| Compound | Space group | System | Theory | Result | experiment |
|---|---|---|---|---|---|
| MnP-type chromium arsenide | - | NSP calculation | r2SCAN | density 7.59 g/cm³; cohesive energy 3.19 eV/atom; states at Fermi level 0.776 per eV per atom | CrAs (B31 (MnP type), Pnma): density = 6.81 g/cm³ |
| LaRh6GaGe3 | P-6m2 | - | r2SCAN | density 10.01 g/cm³; energy above competing phases 15 meV/atom; cohesive energy 5.40 eV/atom; states at Fermi level 0.40 per eV per atom | - |